Simulation summary

compound & system & theory & remark & electronic energy of the sextet state with respect to the quartet state [eV] \\
\hline
gaseous MnCp(CO)(PF3)⁺ & quartet, cation of: carbonyl(cyclopentadienyl)(trifluorophosphine)manganese & PBE0-D3(BJ)//ωB97X-D3(BJ) & a ground state's spin is unsure & 0.17 \\